Computed values

Compound & Space group & Case & Functional & Remark & Result \\
\hline
the gas-phase dissociative electron attachment e⁻ + HOCO → C(OH) + O⁻ & - & parent molecule: hydroxyformyl radical & B2GP-PLYP-D3(BJ)//ωB97X-D3(BJ) & not checked against measurements & thermodynamic energy threshold E$_{thr}$ at 0 K 5.19 eV \\
gaseous tBuCOOH & - & name: pivalic acid & binary-encounter-Bethe (BEB) theory on Hartree-Fock orbitals with an ωB97M-V threshold & not checked against measurements & electron energy at which the ionization cross section peaks 84 eV \\
bare (110) face of tantalum & - & HfCl4 adsorbed, 1.23 nm² of surface per supercell & r2SCAN+rVV10 & - & E$_{ads}$ of the molecule (negative = bound) -3.27 eV \\
the aqueous equilibrium [VO2(H2O)4]⁺ + C3H4O4 ⇌ [VO2(C3H4O4)(H2O)3]⁺ + H2O & - & ligand, in any protonation state: malonate & DLPNO-CCSD(T)/CBS//B3LYP-D4 plus ωB97M-V/SMD solvation with no outer waters & not checked against measurements, and ωB97M-V/SMD's mean absolute error on binding constants is 8.1 log units & log K$_{eq}$ at 25 °C -1.7 \\
stack of pseudomorphic Ge on Si0.25Ge0.75(001) & - & the stack's interface 2 & r²SCAN & not checked against measurements & conduction band offset (CBM of Si0.25Ge0.75 less that of Ge) -0.06 eV \\
amorphous HfO$_{2}$/monolayer WSe$_{2}$ stack & - & Se atom (bonded to 3 W at 2.52 to 2.56 Å; 3.0 Å from the defect's centre; 1.8 Å into the monolayer WSe2 from the interface) at a Se vacancy (charge -2; 1.6 Å into the monolayer WSe2 from the interface) in a stack & PBEsol ΔSCF on HSE06+D3(BJ) geometries & atoms' shifts narrowly missed their lab check; one small model of the interface & core-level Se 3d binding-energy shift (relative to the mean line inside the monolayer WSe2 without the defect) -0.67 eV; initial-state part of the Se 3d shift (relative to the mean line inside the monolayer WSe2 without the defect) -0.68 eV; final-state (screening) part of the Se 3d shift (relative to the mean line inside the monolayer WSe2 without the defect) 0.01 eV \\
monoclinic (P21/c) ZrO2 & - & clamped to the polar phase's (001) plane at 0% biaxial strain, in its own lowest orientation & LDA & not checked against measurements & average clamped static dielectric constant 19.5; strain-clamped static relative permittivity normal to the film, longest cell axis out of plane and unique twofold axis in plane 16.0; average ion-clamped dielectric constant ε$_{∞}$ 5.33; lowest principal low-frequency permittivity at constant strain, electronic plus ionic 15.8; intermediate principal clamped static permittivity ε^S 20.6; largest principal static dielectric constant at fixed strain 22.0 \\
SiO2 on Si(001) & - & O atom (bonded to 2 Si at 1.62 to 1.64 Å with an angle of 118°; 2.7 Å from the defect's centre; 4.8 Å into the amorphous SiO2 from the interface) at an O vacancy (charge 0; 3.1 Å into the amorphous SiO2 from the interface) in a stack & HSE06 ΔSCF & atoms' shifts narrowly missed their lab check; one small model of the interface & O 1s chemical shift from the average binding energy in the bulk-like region of the amorphous SiO$_{2}$ in the absence of the defect -0.49 eV \\
beta-trisilicon tetranitride & - & Nb$_{Si}$, N↑ − N↓ equivalent to 1 μB at q = 0 and 2 μB at q = -1 & r²SCAN & - & offset ΔQ of the potential energy curve minima for charge states 0 and -1 1.92 amu^½ Å; largest single-atom relaxation between charge states 0 and -1 0.16 Å \\
gas-phase dissociation AlMe2(OtBu) → AlMe(OtBu) + CH3 & - & - & PBE0-D3(BJ)//ωB97X-D3(BJ) & not checked against measurements & bond cleavage energy at 0 K 3.37 eV \\
adsorbate-free Ir (111) facet & - & Hf atom (bonded to 4 N, and to 2 Ir of the surface) of intact adsorbed Hf(NMe2)4, adsorbed at a surface density of 0.98 × 10¹⁴ per cm² & r2SCAN ΔSCF on r2SCAN+rVV10 geometries & not checked against measurements; less sure for a transition metal in a compound & core-level Hf 4f7/2 binding-energy shift (relative to Hf bonded to 4 N in gaseous Hf(NMe2)4, after adding the adsorbate-free surface's work function) 0.46 eV; initial-state part of the Hf 4f7/2 shift (relative to Hf bonded to 4 N in gaseous Hf(NMe2)4, after adding the adsorbate-free surface's work function) 2.50 eV; final-state (screening) part of the Hf 4f7/2 shift (relative to Hf bonded to 4 N in gaseous Hf(NMe2)4, after adding the adsorbate-free surface's work function) -2.04 eV \\
wurtzite Ga0.75Sc0.25N with Lu on 8.33% of the cation sites & - & stress-free, one quasi-random Ga32Sc12Lu4N48 cell & r2SCAN+rVV10 & - & mean atomic charge of Ga from Bader analysis 1.64 e; mean atomic charge of Lu from Bader analysis 1.94 e; mean atomic charge of Sc from Bader analysis 1.89 e; mean atomic charge of N from Bader analysis -1.73 e \\
reaction O2* → 2 O* on Ru(0001) precovered with 1.3 dmbd per nm² & - & 1.59 nm² cell, dmbd: 2,3-dimethylbutadiene & RPBE//rev-vdW-DF2 & not checked against measurements; an adsorbed state may be short-lived & Δ$_{r}$E for separately adsorbed species -3.70 eV \\
amorphous InGaZnO4 & - & O atom (bonded to 2 In and 2 Zn; 3.33 Å from the defect) at an O vacancy (charge 0; the missing O was bonded to 1 In, 1 Ga and 1 Zn; nearest metals In at 1.6 Å, Ga at 1.7 Å, Zn at 2.2 Å, Zn at 3.0 Å and Ga at 3.6 Å) & HSE06 on r2SCAN geometries & such values missed their lab check; a learned potential made the glass & ¹⁷O quadrupole coupling constant (C_Q) 1.91 MHz \\
Lu5Ge3 & P63/mcm & r2SCAN structure & PBEsol & - & average Fermi velocity 3.15 ×10⁵ m/s \\
wurtzite-type Al$_{0.75}$Y$_{0.25}$N(0001) capacitor with Si-terminated NiSi$_{2}$(111) electrodes at zero bias & - & 8 cation planes thick, ordered alloy with zigzag chains of the rarer cation, fluorite-type NiSi2 strained to fit the film, abrupt single-domain model, planes counted from the interface that the polarization points away from & r2SCAN+rVV10 & not checked against measurements & N(E$_{F}$) in cation plane 1 0.0082 per eV per cation; N(E$_{F}$) in cation plane 2 0.0035 per eV per cation; N(E$_{F}$) in cation plane 3 0.00028 per eV per cation; N(E$_{F}$) in cation plane 4 9e-05 per eV per cation; N(E$_{F}$) in cation plane 5 4.3e-05 per eV per cation; N(E$_{F}$) in cation plane 6 0.00027 per eV per cation \\
a-Al$_{2}$O$_{3}$ (7.2 OH/nm²) & - & reaction O-H* + TiCl4 → O-TiCl3* + HCl, 1.11 nm² of surface per supercell & rev-vdW-DF2//r2SCAN+rVV10 & not checked against measurements; one patch of a glass that a learned potential made; other bonds change too; the slab has a lower form & energy change of reaction from isolated reactants to adsorbed products -1.11 eV; overall reaction energy, separated reactants to separated products -0.73 eV; desorption energy E$_{des}$ of the gas-phase product 0.38 eV \\
interstitial fluorine in amorphous indium gallium zinc oxide (In:Ga:Zn = 3:2:1) & - & site where it relaxes to a fluoride ion in the -1 charge state, d(F–Zn) = 2.09 Å, d(F–In) = 2.15, 2.34 Å, E$_{F}$ = E$_{C}$, μ_F = ½E(F$_{2}$) & r²SCAN & a learned potential made the glass; not checked against measurements; one site in one model & energy required to form the defect in charge state -1 -3.08 eV \\
4H-SiC(0001), with one OH on each top Si atom & - & reaction O-H* + SiMe3(NMe2) → O-SiMe3* + HNMe2 (first ligand exchange), slab model with a 0.98 nm² lateral cell & HSE06-D3(BJ)//r2SCAN+rVV10 & not checked against measurements; on the hexagonally stacked one of this polytype's two terraces & adsorption energy before reaction, E(adsorbed) − E(separated) -0.62 eV; reaction energy ΔE, separated reactants → separated products -0.48 eV; energy of reaction from isolated reactants to adsorbed products, before any product desorbs -1.09 eV; desorption energy E$_{des}$ (gaseous product) 0.61 eV \\
Ni(CO)$_{4}$* on Al/Ni-terminated NiAl(110) precovered with 4.3 C$_{2}$H$_{5}$/nm² & - & slab area 0.94 × 10⁻¹⁴ cm² per cell & RPBE//rev-vdW-DF2 & the same calculation in rev-vdW-DF2 missed its lab check on clean surfaces; it binds differently on the clean surface & change in adsorption energy relative to the clean surface (positive = weaker binding) 0.05 eV \\
gaseous Al(MeCp)Me & - & name: methyl(methylcyclopentadienyl)aluminium & ωB97X-D3(BJ) & - & ZPE 4.015 eV \\
a-HfO$_{2}$ (6.7 OH/nm²) & - & reaction O-H* + HfCp(NMe2)3 → O-Hf(C5H5)(NMe2)2* + HNMe2 (HfCp(NMe2)3 = (cyclopentadienyl)tris(dimethylamido)hafnium) at a full inhibitor layer of benzenethiol (bound by PhSH + OH* → C6H5S* + H2O; 4.2 per nm²), less one molecule per cell,, in-plane cell area 1.19 nm², pressure of the gas 10 Pa & transition-state theory on HSE06-D3(BJ)//r2SCAN+rVV10 & not checked against measurements; a surface atom is drawn up, over an unknown barrier; from a constrained structure, not a true saddle; one patch of a glass that a learned potential made; the true top may be higher; with estimated vibrations & log10 of the net turnover frequency in s⁻¹ at 150 °C, neglecting competing reactions -7.7; log10 of the net turnover frequency in s⁻¹ at 250 °C, neglecting competing reactions -7.6; log10 of the net turnover frequency in s⁻¹ at 350 °C, neglecting competing reactions -7.5 \\
elemental silicon-I & - & V$_{Si}$–Ga$_{Si}$ center, lowest-energy state along the hop path & HSE06 & the same calculation in r2SCAN missed its lab check & lowest eigenvalue of the elastic dipole tensor in charge state 0 (positive for lattice expansion) -12.5 eV; intermediate eigenvalue of the elastic dipole tensor in charge state 0 (positive for lattice expansion) -4.6 eV; largest eigenvalue of the defect force-dipole tensor at charge 0 (positive when the defect expands the lattice) 2.1 eV \\
a shorted capacitor of polar (Pca21) Hf0.5Zr0.5O2 (111) between Ru(0001) electrodes & - & 8 cation planes thick, ordered alloy, hcp Ru strained to fit the film, abrupt single-domain model, polarization counted from cubic fluorite & RPBE on r2SCAN+rVV10 geometries & not checked against measurements & out-of-plane internal field E$_{int}$ in the film (positive if parallel to the polarization) 1.0 MV/cm \\